First-principles data

Na₂ThAs₂ (space group #164) by r2SCAN meta-GGA (remark: doubtful) -> reciprocal of the direction-averaged inverse hole effective mass 1.000 mₑ